## InGaSe2, sheet
DFT (LDA) results
theoretical electronic band gap: 1.62 eV